Calculated properties

We ran r2SCAN on r2SCAN+rVV10 geometries on a surface O atom (bonded to 3 Hf, and to Ta of the adsorbate; 1.2 Å below the adsorbate-free surface's top heavy atom) beside the adsorbed product of the step O-H* + Ta(NMe2)5 → O-Ta(NMe2)4* + HNMe2 on hydroxylated (-111) surface of monoclinic HfO₂ (2.3 terminal OH/nm², 2.3 bridging OH/nm², 2.3 H₂O/nm²) (adsorbed at an areal density of 0.76/nm²) (remark: the product may have lower forms) and found that its ground-state q_Bader(O) is -1.37 e and its Bader charge on O in the core-hole state, including the charge of the hole is -0.84 e.
We ran TASK on an O-vacancy–2H complex near the interface of an Al₂O₃ overlayer on GaN(0001) (0.8 Å into amorphous Al₂O₃ from interface 1 (Ga face, (0001), of GaN)) (remark: one site in one model; one charge is only metastable; the same calculation in HSE06 missed its lab check) and found that its trap energy E_T − E_V for the +2/+1 transition, with respect to the GaN valence band is 3.58 eV and its trap energy E_T − E_V for the +1/0 transition, with respect to the GaN valence band is -0.10 eV.